compound, symmetry, theory, Reuss bulk modulus at 300 K by a learned potential [GPa]
HgCdP₄N₈, P-4, "PET-OMAD, Reuss's bound at 300 K (on a structure that the potential relaxed and DFT didn't)", 167
Mg₂SeS, R-3m, "a learned potential, Reuss's bound at 300 K, on a structure that the potential relaxed and DFT didn't", 73.7
ScZrN2, P4/mmm, "PET-OMAD, Reuss's bound at 300 K (on a structure that the potential relaxed and DFT didn't)", 227
TaSbO₄F₂, Ima2, "PET-OMAD, Reuss's bound at 300 K (on a structure that the potential relaxed and DFT didn't)", 77